First-principles data

[r2SCAN meta-GGA] Zn4Ca2Sr(001) surface (No. 71): work function φ = 2.7 eV
[r2SCAN meta-GGA] Rh2MgP(011) surface (No. 62): work function φ = 4.2 eV
[r2SCAN meta-GGA] La2GdO3 (P-3m1), (10-12) surface: work function φ = 2.3 eV
[DFT (PBEsol)] sudburyite (palladium monoantimonide), (10-11) surface plane: work function φ = 4.7 eV